Computed values

Cu2 Hg1 O4 Sn2 [P2_1/c, No. 14]
functional: r2SCAN+rVV10
density: 8.82 g/cm³
energy above competing phases: 98 meV/atom
cohesive energy: 4.24 eV/atom
states at Fermi level: 0.12 per eV per atom

Cu5 O4 Sc1 [Immm, No. 71]
functional: r²SCAN
density: 5.89 g/cm³
energy above competing phases: 106 meV/atom
cohesive energy: 4.73 eV/atom

Fe2 S2 Se1 [C2/m, No. 12]
functional: r2SCAN+rVV10
density: 4.40 g/cm³
energy above competing phases: 89 meV/atom
cohesive energy: 4.15 eV/atom
states at Fermi level: 0.06 per eV per atom

Bi5 Ga3 [P2_1/m, No. 11]
functional: r2SCAN+rVV10
density: 8.95 g/cm³
energy above competing phases: 63 meV/atom
cohesive energy: 2.67 eV/atom
states at Fermi level: 0.26 per eV per atom

Si1 W1 [P4/nmm, No. 129]
functional: r²SCAN
density: 12.58 g/cm³
energy above competing phases: 6 meV/atom
cohesive energy: 6.55 eV/atom
states at Fermi level: 0.19 per eV per atom

C3 In5 [P2_1/c, No. 14]
functional: r²SCAN
density: 6.11 g/cm³
cohesive energy: 4.33 eV/atom
states at Fermi level: 0.28 per eV per atom

In2 Pd1 Se6 Si1 [P3_1, No. 144]
functional: r²SCAN
density: 5.08 g/cm³
energy above competing phases: 48 meV/atom
cohesive energy: 3.41 eV/atom

As3 Co1 Mo2 [P6_3/mmc, No. 194]
functional: r2SCAN+rVV10
density: 8.68 g/cm³
energy above competing phases: 30 meV/atom
cohesive energy: 4.64 eV/atom
states at Fermi level: 0.45 per eV per atom

O5 Sr1 Zr2 [P2_1/c, No. 14]
functional: r²SCAN
density: 6.15 g/cm³
energy above competing phases: 77 meV/atom
cohesive energy: 7.00 eV/atom

As2 Se7 Si1 [P2_1/c, No. 14]
functional: r2SCAN+rVV10
density: 4.43 g/cm³
energy above competing phases: 15 meV/atom
cohesive energy: 3.19 eV/atom

Se4 Y2 Zn1 [Pnma, No. 62]
functional: r2SCAN+rVV10
density: 4.92 g/cm³
cohesive energy: 4.80 eV/atom

O5 Sc1 Y1 Zr1 [P-1, No. 2]
functional: r²SCAN
density: 5.01 g/cm³
energy above competing phases: 48 meV/atom
cohesive energy: 7.30 eV/atom

AlB2 (aluminium diboride) [P6/mmm, No. 191], NSP calculation
functional: r²SCAN
density: 3.18 g/cm³
cohesive energy: 5.37 eV/atom
states at Fermi level: 0.116 per eV per atom
measured: AlB2 (P6/mmm): density = 3.16 g/cm³

Al1 F7 Sn1 [C222_1, No. 20]
functional: r²SCAN
density: 4.09 g/cm³
cohesive energy: 4.50 eV/atom

Al1 Fe1 O6 Te1 [P-42_1m, No. 113]
functional: r²SCAN
density: 5.55 g/cm³
energy above competing phases: 12 meV/atom
cohesive energy: 4.95 eV/atom

Cu5Si2 [P63cm]
functional: r²SCAN
density: 7.34 g/cm³
energy above competing phases: 49 meV/atom
cohesive energy: 4.14 eV/atom
states at Fermi level: 0.29 per eV per atom

ZrMoGa3 [Cmmm]
functional: r²SCAN
density: 7.76 g/cm³
energy above competing phases: 133 meV/atom
cohesive energy: 4.29 eV/atom
states at Fermi level: 0.39 per eV per atom

Ti2VMoTe5 [P21/m]
functional: r2SCAN+rVV10
density: 6.61 g/cm³
energy above competing phases: 77 meV/atom
cohesive energy: 4.32 eV/atom
states at Fermi level: 0.38 per eV per atom

Mo1 O5 Sn1 [P2_1/c, No. 14]
functional: r2SCAN+rVV10
density: 5.80 g/cm³
energy above competing phases: 35 meV/atom
cohesive energy: 5.39 eV/atom

Cu6 Ga14 Ge1 Ni12 Sc6 [Pmm2, No. 25]
functional: r²SCAN
density: 7.47 g/cm³
energy above competing phases: 28 meV/atom
cohesive energy: 4.26 eV/atom
states at Fermi level: 0.51 per eV per atom

HfWC2 [P63/mmc]
functional: r²SCAN
density: 14.35 g/cm³
energy above competing phases: 18 meV/atom
cohesive energy: 8.00 eV/atom
states at Fermi level: 0.03 per eV per atom

Al2 Pt3 Se6 [Pnnm, No. 58], NSP calculation
functional: r2SCAN+rVV10
density: 7.62 g/cm³
cohesive energy: 4.51 eV/atom

Y2Sc2ZrP3 [Imm2]
functional: r2SCAN+rVV10
density: 4.59 g/cm³
cohesive energy: 5.56 eV/atom
states at Fermi level: 0.511 per eV per atom

Ti3Cr3GaGe2 [Pnma]
functional: r²SCAN
density: 6.24 g/cm³
energy above competing phases: 79 meV/atom
cohesive energy: 4.27 eV/atom
states at Fermi level: 0.55 per eV per atom

Al1 H1 Li1 O1 [P-3m1, No. 164]
functional: r2SCAN+rVV10
density: 2.42 g/cm³
energy above competing phases: 46 meV/atom
cohesive energy: 4.25 eV/atom
states at Fermi level: 0.00 per eV per atom

As4 Ba3 Mo2 [Pnma, No. 62]
functional: r²SCAN
density: 5.78 g/cm³
energy above competing phases: 148 meV/atom
cohesive energy: 4.03 eV/atom
states at Fermi level: 0.27 per eV per atom

Ti5Fe6Ga [Cmmm]
functional: r²SCAN
density: 7.17 g/cm³
energy above competing phases: 73 meV/atom
cohesive energy: 4.73 eV/atom
states at Fermi level: 0.32 per eV per atom

In1 N5 Sc4 [R-3m, No. 166]
functional: r²SCAN
density: 5.21 g/cm³
energy above competing phases: 53 meV/atom
cohesive energy: 5.96 eV/atom

Cu1 O6 W2 [Pmma, No. 51]
functional: r²SCAN
density: 7.24 g/cm³
energy above competing phases: 42 meV/atom
cohesive energy: 6.11 eV/atom
states at Fermi level: 0.11 per eV per atom

Fe2 Ga4 Li1 [I4/mmm, No. 139]
functional: r²SCAN
density: 6.60 g/cm³
energy above competing phases: 67 meV/atom
cohesive energy: 3.31 eV/atom
states at Fermi level: 0.30 per eV per atom

Sr3VSb3 [Pnma]
functional: r²SCAN
density: 4.76 g/cm³
energy above competing phases: 87 meV/atom
cohesive energy: 3.48 eV/atom
states at Fermi level: 0.35 per eV per atom

Cs1 Eu2 F7 [Fd-3m, No. 227]
functional: r2SCAN+rVV10
density: 5.39 g/cm³
energy above competing phases: 18 meV/atom
cohesive energy: 5.02 eV/atom